Simulation summary

## Li$_2$PbNAs (space group #123), -1% biaxial strain in the (001) plane
DFT-PBE results
average volume per atom: 16.2 Å³ per atom

## CoNiAl (space group #156), -0.75% biaxial strain in the (10-10) plane
EAM (force field) results
average volume per atom: 11.6 Å³ per atom

## Pt3Pd (space group Cmmm), +1% uniaxial strain along [100]
DFT-PBEsol results
average volume per atom: 14.9 Å³ per atom

## TaZrN$_2$ (space group #156)
MACE-MPA-0 (machine-learned potential) results
remark: doubtful: it relaxed to a cell whose proportions differ from the given one's by over 8%
average volume per atom: 13.7 Å³ per atom

## Hf$_4$Zr$_3$N$_7$ (space group #166)
MACE-MPA-0 (machine-learned potential) results
average volume per atom: 11.9 Å³ per atom

## Co$_5$Pd (space group #155)
SevenNet-0 (machine-learned potential) results
average volume per atom: 11.8 Å³ per atom

## HfZr4O10 (space group R-3m), at 20 GPa
DFT-r2SCAN results
average volume per atom: 10.2 Å³ per atom

## Ag$_2$CuSn (space group #25), +0.5% uniaxial strain along [001]
PET-OMat-S (machine-learned potential) results
average volume per atom: 17.9 Å³ per atom